Calculated properties

[WC] PdAu2 (space group I4/mmm): average v_F = 7.984 10⁵ m/s
[MACE-MPA-0 (machine-learned potential)] InAlS3 (space group R3c), substitutional cadmium impurity at the indium site (CdIn), sublattice concentration 1/6: substitutional energy = 0.6 eV
[SCAN] wulfenite (lead molybdate), substitutional niobium impurity at the molybdenum site (NbMo), sublattice concentration 1/4 (remark: doubtful: the moment doesn't fit the electron count, so bands are partly filled on this k-mesh): computed largest E_g near the Fermi energy = 2.485 eV, computed E_gap (HOMO-LUMO) = 0.000 eV
[MACE-MPA-0 (machine-learned potential)] Bi2O2Se (space group I4/mmm), (101) surface, 3.7 Å film: surface formation energy = 0.3 J/m²
[DFT-PBEsol] Zr2CAl MAX phase: atomic volume = 17 Å³/atom
[PBEsol+D3(BJ)] Au3Cd2 (space group C2/m): near-Fermi-level density of states (DOS, window half-width ≈ 0.2 eV) = 0.268 states/eV per atom
[HSE06@PBE] (11-20) ordered Mg0.5Zn0.5O surface (space group P3m1), film thickness 6.6 Å: computed band-gap energy = 3.9 eV; vs lab value: Mg0.5Zn0.5O (alloy): band gap 4.5 eV (film, metastable solid solution)
[DFT-PBEsol] (010) ordered Hf0.5Ti0.5Si2 surface (space group Amm2), film thickness 3.6 Å: work function Φ = 4.6 eV